{"formula": "hcp Sc", "sg": "P63/mmc", "xc": "DFT (PBEsol)", "ρ_calc [g/cc]": 3.158, "⟨dNN⟩ [Å]": 3.168, "a-axis length [Å]": 3.278, "c-axis length [Å]": 5.080, "mean distance between the scandium site and the 12 closest atoms [Å]": 3.223, "measured": "density = 2.99 g/cm³ (α, 293 K), a = 3.309, c = 5.268 Å (hexagonal close packed, 298 K, average of several determinations)"}
{"formula": "PtAgNiAl", "sg": "Pmmm, No. 47", "xc": "AM05", "ΔEf [eV/atom]": -0.41}